Calculated properties

CoNi2 [P-3m1], (0001) face, thickness t = 18.0 Å by PET-OMat-S (machine-learned potential) => surface energy 1.89 J/m²